First-principles data

α-Al2O3, copper interstitial, in the q = +1 charge state by r²SCAN (remark: rough, as an atom is too loosely held to be harmonic) → on-site force constant of Cu (softest direction) 5.4 eV/Å², on-site force constant of Cu (intermediate direction) 5.4 eV/Å², on-site force constant of Cu (stiffest direction) 18.4 eV/Å²